First-principles data

| Formula | System | Method | Remark | Initial-state energy relative to the isolated neutral site and gas-phase HF [eV] | Transition-state energy relative to the isolated neutral site and gas-phase HF [eV] | EFS − E(site⁰) − E(HF, gas) [eV] |
|---|---|---|---|---|---|---|
| vacant O site near the interface of the HfO2/SiO2 stack on the (001) face of Si | 1.1 Å into the amorphous SiO2 from interface 1, the upper (001) face of Si against SiO2, total charge 0, reaction: Si-Si + HF → Si-F + H-Si | HISS | one path at one site in one model; may include a change elsewhere in the stack; not checked against measurements | -0.18 | 0.73 | -3.25 |